Mn<sub>2</sub>Au<sub>3</sub>Al (space group P4mm) by PBEsol+DMFT -> maximum dynamically screened moment of a d shell in the paramagnetic state 3.857 μB, maximum equal-time d-shell moment 3.941 μB
Co<sub>3</sub>PdNi<sub>3</sub> (space group R3), neutral Vac<sub>Pd</sub>, 28-site supercell by PBEsol+DMFT -> maximum dynamically screened moment of a d shell in the paramagnetic state 1.330 μB, maximum equal-time d-shell moment 1.786 μB
AgCoF<sub>4</sub> (space group Cmmm), Ir<sub>Co</sub>, 1 of 4 replaced by PBEsol+DMFT (remark: not the ground state; doubtful: the run may have ended in a false, metastable or unconverged electronic or spin state) -> maximum dynamically screened moment of a d shell in the paramagnetic state 2.878 μB, maximum equal-time d-shell moment 2.899 μB
NbRuCo<sub>4</sub> (space group F-43m), Ta<sub>Nb</sub>, 1 of 4 replaced by PBEsol+DMFT -> maximum dynamically screened moment of a d shell in the paramagnetic state 0.515 μB, maximum equal-time d-shell moment 1.741 μB
MnGa<sub>2</sub>S<sub>2</sub>Se<sub>2</sub> (space group P1), In<sub>Ga</sub> (site 2 of 2), 1 of 10 replaced by PBEsol+DMFT -> maximum dynamically screened moment of a d shell in the paramagnetic state 4.786 μB, maximum equal-time d-shell moment 4.809 μB
CrCo<sub>7</sub>Rh (space group Imm2) by PBEsol+DMFT -> maximum dynamically screened moment of a d shell in the paramagnetic state 0.678 μB, maximum equal-time d-shell moment 2.331 μB, mass enhancement factor 2.048
BaCu<sub>3</sub>O<sub>4</sub> (space group Cmmm) by PBEsol+DMFT -> maximum dynamically screened moment of a d shell in the paramagnetic state 0.460 μB, maximum equal-time d-shell moment 0.909 μB
(101)-oriented ordered CoGa<sub>0.8</sub>Al<sub>0.2</sub> surface (space group P4/mmm), 8.3-Å-thick slab by PBEsol+DMFT -> maximum dynamically screened moment of a d shell in the paramagnetic state 1.063 μB, maximum equal-time d-shell moment 1.625 μB, mass enhancement factor 2.462
TaNbCo3Al3 (space group P4mm) by PBEsol+DMFT -> maximum dynamically screened moment of a d shell in the paramagnetic state 0.348 μB, maximum equal-time d-shell moment 1.744 μB
V4Pd (space group Fmmm) by PBEsol+DMFT -> maximum dynamically screened moment of a d shell in the paramagnetic state 0.332 μB, maximum equal-time d-shell moment 1.953 μB, mass enhancement factor 1.329
(10-10)-oriented Mn<sub>5</sub>Si surface (space group P-62m), 7.3-Å-thick slab by PBEsol+DMFT -> maximum dynamically screened moment of a d shell in the paramagnetic state 3.037 μB, maximum equal-time d-shell moment 3.319 μB
VIr<sub>2</sub>Te<sub>3</sub>Se<sub>3</sub> (space group Cm) by PBEsol+DMFT -> maximum dynamically screened moment of a d shell in the paramagnetic state 2.236 μB, maximum equal-time d-shell moment 2.666 μB